[HSE06 on r2SCAN geometries] AlN (F4̄3m, #216), slip by 1/2[110] on the (001) plane, interlayer distance across the slip plane: 1.09 Å (remark: not checked against measurements): γ_us (normal and lateral relaxation) = 5163 mJ/m²
[PBEsol on r2SCAN geometries] GaAs (F-43m), slip by 1/6[11-2] on (111), in the glide set, with 10×10²⁰ free electrons per cm³ (remark: not checked against measurements): γ_usf with in-plane atomic positions held fixed and relaxation along the plane normal = 1279 mJ/m², generalized stacking fault energy (GSFE) at the end of the slip path, relaxed only normal to the fault plane = 44.0 mJ/m²
[PBEsol on r2SCAN geometries] GaN (P6₃mc, #186), slip by 1/3[1̄21̄0] on the (101̄0) plane, slip between atomic layers 1.82 Å apart, 2% in-plane biaxial tension (remark: not checked against measurements): γ_us (normal and lateral relaxation) = 2461 mJ/m²
[PBEsol on r2SCAN geometries] CoSi₂ (Fm3̄m, #225), slip along [100] on the (001) plane, interlayer distance across the slip plane: 1.33 Å (remark: not checked against measurements): γ_us (normal and lateral relaxation) = 1921 mJ/m²
[HSE06 on r2SCAN geometries] CdS (P6₃mc, #186), slip by 1/3[21̄1̄0] on the (0001) plane, shuffle set (remark: not checked against measurements): γ_usf with in-plane atomic positions held fixed and relaxation along the plane normal = 610 mJ/m²
[LDA on r2SCAN geometries] Si (Fd3̄m, #227), slip by 1/2[11̄0] on the (111) plane, shuffle plane, 3% tension along the slip-plane normal, work done against that constant stress included (remark: not checked against measurements): γ_us (normal and lateral relaxation) = 1493 mJ/m²
[DFT (r2SCAN)] CuZn (Pm3̄m, #221), slip along [001] on the (110) plane (remark: not checked against measurements): γ_us (normal and lateral relaxation) = 443 mJ/m², fractional slip displacement at the energy maximum, with lateral as well as normal relaxation = 0.74
[PBEsol on r2SCAN geometries] AlAs (F4̄3m, #216), slip by 1/2[11̄0] on the (111) plane, shuffle set, free-electron concentration of 2×10²⁰ cm⁻³ (remark: not checked against measurements): γ_usf with in-plane atomic positions held fixed and relaxation along the plane normal = 991 mJ/m²
[HSE06 on r2SCAN geometries] PbSe (Fm-3m), slip by 1/2[1-10] on (110) (remark: not checked against measurements; the crystal is soft or unstable, so it depends on the cell's height): γ_usf with in-plane atomic positions held fixed and relaxation along the plane normal = 315 mJ/m²
[RPBE on r2SCAN geometries] Al₃Sc (Pm3̄m, #221), slip by 1/2[11̄0] on the (111) plane, slip between atomic layers 2.34 Å apart, 2% in-plane biaxial tension (remark: not checked against measurements): γ_usf with in-plane atomic positions held fixed and relaxation along the plane normal = 848 mJ/m², generalized stacking fault energy (GSFE) at the end of the slip path, relaxed only normal to the fault plane = 496 mJ/m²
[HSE06 on r2SCAN geometries] GaSb (F-43m), slip by 1/2[1-10] on (111), in the shuffle set, under 3% compressive strain along the plane's normal, counting the work against that constant stress (remark: not checked against measurements; the cell has little or no gap): γ_us (normal and lateral relaxation) = 995 mJ/m²
[LDA on r2SCAN geometries] Ga2O3 (C2/m), slip by [001] on (100), between atomic planes 1.82 Å apart, axes b < c < a (remark: not checked against measurements): γ_usf with in-plane atomic positions held fixed and relaxation along the plane normal = 1639 mJ/m²
[LDA on r2SCAN geometries] C (Fd3̄m, #227), slip by 1/2[11̄0] on the (111) plane, shuffle set (remark: not checked against measurements): γ_usf with in-plane atomic positions held fixed and relaxation along the plane normal = 10034 mJ/m²
[LDA on r2SCAN geometries] ZrN (Fm3̄m, #225), slip by 1/2[11̄0] on the (110) plane (remark: not checked against measurements): γ_usf with in-plane atomic positions held fixed and relaxation along the plane normal = 1614 mJ/m²
[RPBE on r2SCAN geometries] WC (P6̄m2, #187), slip by 1/3[112̄0] on the (0001) plane (remark: not checked against measurements): γ_usf with in-plane atomic positions held fixed and relaxation along the plane normal = 4163 mJ/m²
[LDA on r2SCAN geometries] NbC (Fm3̄m, #225), slip by 1/2[11̄0] on the (111) plane (remark: not checked against measurements): γ_us (normal and lateral relaxation) = 1730 mJ/m²
[RPBE on r2SCAN geometries] RuAl (Pm3̄m, #221), slip by 1/2[111̄] on the (112) plane (remark: not checked against measurements): γ_usf with in-plane atomic positions held fixed and relaxation along the plane normal = 1140 mJ/m², generalized stacking fault energy (GSFE) at the end of the slip path, relaxed only normal to the fault plane = 945 mJ/m²
[DFT (r2SCAN)] Ta (Im3̄m, #229), slip by 1/2[111̄] on the (112) plane (remark: not checked against measurements): γ_usf with in-plane atomic positions held fixed and relaxation along the plane normal = 894 mJ/m², normalized displacement at the GSFE curve maximum, with atoms relaxed only normal to the fault plane = 0.47, τ_max (relaxed only along the normal) = 12.05 GPa
[PBEsol on r2SCAN geometries] Pb (Fm3̄m, #225), slip by 1/2[110] on the (001) plane (remark: not checked against measurements): γ_usf with in-plane atomic positions held fixed and relaxation along the plane normal = 206 mJ/m²
[PBEsol on r2SCAN geometries] GaP (F4̄3m, #216), slip by 1/2[11̄0] on the (111) plane, shuffle set (remark: not checked against measurements): γ_us (normal and lateral relaxation) = 1263 mJ/m²
[DFT (r2SCAN)] BeO (P6₃mc, #186), slip by 1/3[1̄21̄0] on the (101̄0) plane, slip between atomic layers 1.51 Å apart, 3% compression along the plane normal, energies as enthalpies at fixed normal stress (remark: not checked against measurements): γ_us (normal and lateral relaxation) = 3027 mJ/m², fractional slip displacement at the energy maximum, with lateral as well as normal relaxation = 0.5
[LDA on r2SCAN geometries] Ti (P6₃/mmc, #194), slip by 1/3[21̄1̄0] on the (0001) plane (remark: not checked against measurements; the true top may lie between two points): γ_us (normal and lateral relaxation) = 396 mJ/m²
[LDA on r2SCAN geometries] MoP (P6̄m2, #187), slip by 1/3[112̄0] on the (0001) plane (remark: not checked against measurements): γ_usf with in-plane atomic positions held fixed and relaxation along the plane normal = 2699 mJ/m²
[RPBE on r2SCAN geometries] Ir (Fm-3m), slip by 1/6[11-2] on (111), under 2% tensile biaxial strain in the plane (remark: not checked against measurements): γ_usf with in-plane atomic positions held fixed and relaxation along the plane normal = 628 mJ/m², generalized stacking fault energy (GSFE) at the end of the slip path, relaxed only normal to the fault plane = 309 mJ/m²
[PBEsol on r2SCAN geometries] CuPd (Pm3̄m, #221), slip by 1/2[111̄] on the (112) plane (remark: not checked against measurements): γ_usf with in-plane atomic positions held fixed and relaxation along the plane normal = 534 mJ/m², generalized stacking fault energy (GSFE) at the end of the slip path, relaxed only normal to the fault plane = 204 mJ/m²
[PBEsol on r2SCAN geometries] Ni2Si (Pnma), slip by [010] on (001), between atomic planes 0.61 Å apart, axes b < a < c (remark: not checked against measurements): γ_usf with in-plane atomic positions held fixed and relaxation along the plane normal = 1814 mJ/m²
[DFT (r2SCAN)] PtGe (Pnma, #62), slip along [001] on the (010) plane, glide-plane interlayer distance 1.86 Å, b the shortest and c the longest cell axis (remark: not checked against measurements): γ_usf with in-plane atomic positions held fixed and relaxation along the plane normal = 1440 mJ/m², normalized displacement at the GSFE curve maximum, with atoms relaxed only normal to the fault plane = 0.27, τ_max (relaxed only along the normal) = 14.82 GPa
[LDA on r2SCAN geometries] NiAl (Pm3̄m, #221), slip along [001] on the (110) plane, ε_zz = −3% (z ∥ plane normal), enthalpy at the corresponding fixed σ_zz (remark: not checked against measurements): γ_us (normal and lateral relaxation) = 936 mJ/m²
[HSE06 on r2SCAN geometries] InN (P6₃mc, #186), slip by 1/3[11̄00] on the (0001) plane, glide-set plane, p-type with a carrier density of 10×10²⁰ cm^-3 (remark: not checked against measurements; the cell has little or no gap): γ_usf with in-plane atomic positions held fixed and relaxation along the plane normal = 1345 mJ/m², generalized stacking fault energy (GSFE) at the end of the slip path, relaxed only normal to the fault plane = 97.5 mJ/m²
[LDA on r2SCAN geometries] Au (Fm3̄m, #225), slip by 1/6[112̄] on the (111) plane, 2% biaxial compressive strain in the plane (remark: not checked against measurements): γ_usf with in-plane atomic positions held fixed and relaxation along the plane normal = 42.1 mJ/m², generalized stacking fault energy (GSFE) at the end of the slip path, relaxed only normal to the fault plane = 1.6 mJ/m²
[RPBE on r2SCAN geometries] TiN (Fm3̄m, #225), slip by 1/2[11̄0] on the (110) plane, 2% biaxial compressive strain in the plane (remark: not checked against measurements): γ_usf with in-plane atomic positions held fixed and relaxation along the plane normal = 1292 mJ/m²
[PBEsol on r2SCAN geometries] AlSb (F4̄3m, #216), slip by 1/2[11̄0] on the (111) plane, shuffle plane, 3% tension along the slip-plane normal, work done against that constant stress included (remark: not checked against measurements): γ_us (normal and lateral relaxation) = 781 mJ/m²